Computed values

CsReS4 (I41/amd) by PBEsol → conduction-band effective mass 0.77 m_0
IrRhCo2 (R-3m), +1.5% shear strain between [0001] and [1-100] by PBE → magnetic moment 0.90 μ_B/atom